{"compound": "Ruddlesden-Popper BaLa₂Fe₂O₇", "method": "a learned potential, on slabs that it relaxed and DFT didn't", "mean surface energy γ of the equilibrium morphology (slabs relaxed by ML force field, not by DFT) [J m-2]": 1.32, "surface area share of the dominant form in the equilibrium morphology (slabs relaxed by ML potential, not DFT) [%]": 25, "equilibrium crystal shape (ECS) flatness (slabs relaxed by ML potential, not DFT)": 1.06, "elongation of the equilibrium crystal shape from slabs relaxed with a machine-learned potential rather than DFT": 1, "sphericity of the equilibrium crystal shape from slabs relaxed with a machine-learning potential rather than DFT": 0.94}
{"compound": "ordered Ga₀.₅Al₀.₅F₃ (1 0 0) surface", "space_group": "No. 225", "method": "r2SCAN meta-GGA", "E_surf [J m-2]": 0.93}
{"compound": "C14 HfAl2", "space_group": "P63/mmc", "method": "r2SCAN meta-GGA", "bulk modulus K [GPa]": 128}
{"compound": "PbY8Ta3O21", "space_group": "C2", "system": "(111) surface", "method": "r2SCAN meta-GGA", "remark": "may be polar", "E_surf [J m-2]": 1.16}
{"compound": "CdCl₂·H₂O", "space_group": "No. 2", "method": "HSE06+D3", "average volume per atom [Å^3/atom]": 17.0}
{"compound": "Mo₂NiPt₃", "space_group": "No. 59", "method": "r2SCAN meta-GGA", "rigidity modulus [GPa]": 125, "tensile modulus [GPa]": 326}
{"compound": "BaCu₆Si₂ (1 0 0) surface", "space_group": "No. 63", "method": "r2SCAN meta-GGA", "vacuum work function [eV]": 3.53}
{"compound": "Cs₄ZnSe₃ (0 0 1) surface", "space_group": "No. 2", "method": "r2SCAN+rVV10", "E_surf [J m-2]": 0.20}
{"compound": "HfSi", "space_group": "No. 63", "method": "GGA-PBEsol", "formation energy [eV per atom]": -0.90, "measured": "HfSi (Pnma): formation enthalpy -34 kcal/mol (298 K, listed as formation energy)"}
{"compound": "Ru₃GaGe₂", "space_group": "No. 164", "method": "r2SCAN meta-GGA", "crystal density [g/cm^3]": 10.61, "E_compound − E_competing phases [meV atom⁻¹]": 4, "atomization energy per atom [eV per atom]": 5.20, "density of states at the Fermi energy [per eV per atom]": 0.26}
{"compound": "GaN (0 0 1) surface", "space_group": "No. 129", "method": "band alignment in G0W0 (on r2SCAN's bands)", "remark": "a learned potential puts a cut that couldn't be used 0.05 J/m² lower; the crystal distorts in a learned potential", "E_vac − E_VBM at the G0W0 level [eV]": 7.08, "E_vac − E_CBM (G0W0, most stable face) [eV]": 4.83, "measured": "GaN (P63mc): ionisation energy 7.5 eV (p-type; sum of electron affinity and band gap), electron affinity 4.11 eV (n-type)"}
{"compound": "NaMgAl13Te20", "space_group": "P1", "system": "neutral Al vacancy, Al-rich", "method": "r2SCAN+rVV10", "formation enthalpy [eV]": 1.89}